[hybrid DFT (HSE06)] LaLi3PSb (P3m1): calculated smallest direct gap = 1.542 eV
[PBE+D3(BJ)] Ga4TeSe3 (P2/m): calculated smallest direct gap = 0.565 eV
[HSE06@PBE] BiLiBr4 (C2/m): calculated smallest direct gap = 3.479 eV
[HSE06@PBE] C(110) slab (Fd-3m), H-terminated 10.1 Å slab: calculated smallest direct gap = 2.845 eV [experimental value: bulk C (diamond, Fd-3m): smallest direct gap = 7.4 eV (300 K)]